compound	symmetry	theory	remark	result
DyMn2O6	No. 162	DFT (PBEsol)	not the ground state	mass per unit volume 6.228 g/cm3; nearest-neighbor distance averaged over all atoms 1.903 Å; cell length a 4.863 Å; c-axis lattice parameter 4.797 Å; average Dy-site bond length (6 nearest neighbors) 2.242 Å
ordered Ge0.125Si0.875	No. 35	r2SCAN meta-GGA	-	mass per unit volume 2.595 g/cm3; nearest-neighbor distance averaged over all atoms 2.352 Å; cell length a 3.859 Å; b-axis length 9.422 Å; c-axis lattice parameter 9.476 Å; average Ge-site bond length (4 nearest neighbors) 2.402 Å